DFT results

formula & symmetry & system & theory & remark & threshold energy hν for an absorption coefficient of 1 per micron [eV] \\
\hline
SnGeO$_{4}$ & Pbcn, No. 60 & gap: HSE06, wavelength: 589, thickness: 500 & r2SCAN with independent particles and HSE06's gap, where absorption reaches 1 per μm & by direct transitions alone, 0.16 eV above the indirect gap & 3.68 \\
W$_{24}$N$_{47}$Cl & P1, No. 1 & gap: own, wavelength: 1000, thickness: 500 & r2SCAN with independent particles and r2SCANh's gap, where absorption reaches 1 per μm & by direct transitions alone, 0.39 eV above the indirect gap & 1.41 \\
2H-gallium(III) arsenide & - & gap: HSE06, wavelength: 589, thickness: 500 & r2SCAN with independent particles and HSE06's gap, where absorption reaches 1 per μm & - & 1.46 \\
Tl$_{3}$Y$_{5}$O$_{12}$ & R-3, No. 148 & gap: HSE06, wavelength: 589, thickness: 500 & r2SCAN with independent particles and HSE06's gap, where absorption reaches 1 per μm & by direct transitions alone, 0.39 eV above the indirect gap & 3.19 \\
Ti$_{12}$O$_{23}$(O$_{2}$) & Cm, No. 8 & gap: HSE06, wavelength: 589, thickness: 500 & r2SCAN with independent particles and HSE06's gap, where absorption reaches 1 per μm & - & 4.00 \\
Cu$_{2}$SiSe$_{3}$ & Cmc2$_{1}$, No. 36 & gap: HSE06, wavelength: 589, thickness: 500 & r2SCAN+rVV10 with independent particles and HSE06's gap, where absorption reaches 1 per μm & by direct transitions alone, 0.09 eV above the indirect gap & 1.84 \\
scandium aluminate perovskite & Pnma, No. 62 & gap: G0W0, wavelength: 193, thickness: 500 & r2SCAN with independent particles and G0W0's gap, where absorption reaches 1 per μm & by direct transitions alone, 0.31 eV above the indirect gap & 7.97 \\
Al$_{15}$Ti$_{8}$IrO$_{40}$ & P1, No. 1 & gap: HSE06, wavelength: 589, thickness: 500 & r2SCAN with independent particles and HSE06's gap, where absorption reaches 1 per μm & - & 3.04 \\
Gd$_{8}$Si$_{4}$O$_{19}$ & P1, No. 1 & gap: HSE06, wavelength: 589, thickness: 500 & r2SCAN with independent particles and HSE06's gap, where absorption reaches 1 per μm & - & 4.21 \\
LiCuP$_{2}$N$_{4}$ & I-4, No. 82 & gap: HSE06, wavelength: 589, thickness: 500 & r2SCAN with independent particles and HSE06's gap, where absorption reaches 1 per μm & by direct transitions alone, 0.98 eV above the indirect gap & 4.23 \\